Simulation summary

Ti4MoC4 (I4/m, No. 87), (100) face, 10.1-Å-thick slab by HSE06 → electron work function 3.8 eV